DFT results

Within r²SCAN-D4//ωB97X-D3(BJ), the gas-phase electron-impact dissociative ionization TiCl(OH) + e⁻ → Cl⁺ + Ti(OH) + 2e⁻ (remark: not checked against measurements; a ground state's spin is unsure) is found to have a thermodynamic threshold energy at 0 K of 18.21 eV.